Calculated properties

| compound | symmetry | case | functional | conduction band minimum below the vacuum level [eV] |
|---|---|---|---|---|
| CsHO | Pnma, orthorhombic | (1 0 0) face, 4.4-Å-thick slab | HSE06 | 0.71 |
| AlSiP$_{3}$ | Pnma, orthorhombic | (0 0 1) face, 9.1-Å-thick slab | revTPSS | 4.85 |